clean Mo(110) vs. amorphous SiO2 with 4.1 OH/nm², initial uptake of bis(tert-butylimido)bis(dimethylamido)molybdenum after the inhibitor ethanol (100 Pa; a full layer wherever it stays), precursor partial pressure 10 Pa by transition-state theory on r2SCAN+rVV10 (no better than guessing on published processes) (remark: this method missed its lab check on sticking probabilities; first steps on ideal surfaces, not a film's selectivity; one patch of a glass that a learned potential made; the limits are for a further step that takes 1 s or no time; the slab has a lower form; this approach missed its lab check on selectivity; uptake on Mo(110) is rough; uptake on SiO2 may be too high) → lower limit of the common logarithm of the Mo(110)-to-SiO2 uptake-rate ratio at 150 °C -37.4, lower limit of the common logarithm of the Mo(110)-to-SiO2 uptake-rate ratio at 250 °C -32.4, lower limit of the common logarithm of the Mo(110)-to-SiO2 uptake-rate ratio at 350 °C -29.1, upper end of the range of log10(rate on Mo(110) / rate on SiO2) for uptake at 150 °C -21.0, upper end of the range of log10(rate on Mo(110) / rate on SiO2) for uptake at 250 °C -19.0, upper end of the range of log10(rate on Mo(110) / rate on SiO2) for uptake at 350 °C -17.5